Computed values

* SiBr2 adspecies on the Si termination of C54 TiSi2(111): detailed balance with unit sticking on RPBE//rev-vdW-DF2 (remark: the same calculation in rev-vdW-DF2 missed its lab check on binding energies; some starts fell apart, so it may be short-lived) common logarithm of the desorption rate coefficient k_des in s⁻¹ at 200 °C 4.5, common logarithm of the desorption rate coefficient k_des in s⁻¹ at 300 °C 6.6, common logarithm of the desorption rate coefficient k_des in s⁻¹ at 400 °C 8.1
* In2O3 (cubic, Ia-3) with a substitutional Ga content of 9.5×10²⁰/cm³ (3.12% of In lattice sites), neutral dopants periodically arranged on sites of symmetry -3 with 6-fold oxygen coordination, undoped lattice constants from r2SCAN, SOC omitted: r²SCAN (remark: not checked against measurements; another form is close in energy, and other methods may prefer it) number of free carriers per dopant atom in the host bands 0.00
* α-cristobalite SiO2(101) with 4.9 Q³ silanols/nm², O atom (in C4H10AlO4; bonded to H and O; accepting an H bond from O, donating an H bond to O) of the adsorbed product of the step O-AlMe(OiPr)* + O3 → O-Al(OiPr)(CH2-OOOH)* (earlier: AlMe2(OiPr) monomer binds at O-H and loses Me as CH4), surface coverage 0.61 nm⁻²: r2SCAN ΔSCF on r2SCAN+rVV10 geometries (remark: its lab check passed, but had no case like this; the product may have lower forms; less sure, as electrons probably drifted into a level that the hole pulls down) BE(O 1s) relative to E_vac of the surface prior to adsorption (single-line experimental calibration) 539.33 eV, oxygen 1s core-electron binding energy shift (ΔCEBE) from the same level in the substrate 1.36 eV, final-state component of the O 1s CLS (referenced to the substrate line) -0.77 eV
* CH3C(O)CC(CH3)O(a) → CH3C(C)O(a) + CH3CO(a) on the (110) face of CsCl-prototype RuSi terminated by both Ru and Si: optB88-vdW//rev-vdW-DF2 (remark: the same calculation in rev-vdW-DF2 missed its lab check) activation energy from the adsorbed reactant 1.16 eV